| Crystal | Case | Theory | Remark | Result |
|---|---|---|---|---|
| amorphous gallium zinc oxide with an atomic Ga:Zn ratio of 2:1 | O atom (bonded to 3 Ga; 3.03 Å from the defect) at an O vacancy with one H 3.5 Å away (charge -1; as H on metal; the missing O was bonded to 2 Ga and 1 Zn; the metals nearest to the vacant site are Ga at 1.3 Å, Ga at 1.8 Å, Zn at 2.1 Å, Ga at 3.2 Å and Ga at 3.5 Å) | r2SCAN meta-GGA | such values missed their lab check; a learned potential made the glass; metals trap two of the electrons | C_Q(¹⁷O) 4.43 MHz; quadrupolar asymmetry parameter ηQ 0.81 |
| amorphous indium zinc oxide with an atomic In:Zn ratio of 1:5 | O atom (bonded to 2 In and 2 Zn at 1.99 to 2.17 Å), non-defective cell, melt-quench realization 4 | LAK on r2SCAN geometries | such values missed their lab check; a learned potential made the glass | C_Q(¹⁷O) 2.79 MHz |